compound  system  theory  remark  total electron-impact ionization cross section at 8 eV [Å²]  total electron-impact ionization cross section at 10 eV [Å²]  total electron-impact ionization cross section at 12 eV [Å²]  total electron-impact ionization cross section at 15 eV [Å²]  total electron-impact ionization cross section at 20 eV [Å²]  total electron-impact ionization cross section at 30 eV [Å²]
gaseous La(NH2)  name: amidolanthanum  binary-encounter-Bethe (BEB) theory on G0W0 levels//ωB97X-D3(BJ)  not checked against measurements  3.21  4.99  6.41  8.03  9.70  11.1
gaseous Mo(O)EtCl  name: chloro(ethyl)oxomolybdenum  binary-encounter-Bethe (BEB) theory on G0W0 levels//ωB97X-D3(BJ)  not checked against measurements; a ground state's spin is unsure  0.0706  0.477  1.11  3.00  6.63  11.6
gaseous CoCp2  name: bis(cyclopentadienyl)cobalt  binary-encounter-Bethe (BEB) theory on G0W0 levels//ωB97X-D3(BJ)  not checked against measurements; a ground state's spin is unsure  0.278  1.27  2.80  5.88  11.7  20.2
gaseous B(OiPr)2  name: diisopropoxoboron  binary-encounter-Bethe (BEB) theory on G0W0 levels//ωB97X-D3(BJ)  not checked against measurements  0.0252  0.257  0.608  2.39  7.20  14.6
gaseous BMe(OtBu)  name: (tert-butoxo)(methyl)boron  binary-encounter-Bethe (BEB) theory on G0W0 levels//ωB97X-D3(BJ)  not checked against measurements  0.112  0.404  0.719  2.19  6.28  12.3
gaseous AlCpH  name: (cyclopentadienyl)hydridoaluminium  binary-encounter-Bethe (BEB) theory on G0W0 levels//ωB97X-D3(BJ)  not checked against measurements  0.350  1.02  2.14  4.11  7.61  12.3
gaseous Rh(C5Me5)(cod)  name: (1,5-cyclooctadiene)(pentamethylcyclopentadienyl)rhodium  binary-encounter-Bethe (BEB) theory on G0W0 levels//ωB97X-D3(BJ)  not checked against measurements  0.574  2.68  5.49  12.0  24.7  42.4
gaseous BiO  name: bismuth monoxide  binary-encounter-Bethe (BEB) theory on G0W0 levels//ωB97X-D3(BJ)  not checked against measurements  0.0426  0.353  0.983  2.10  3.56  5.37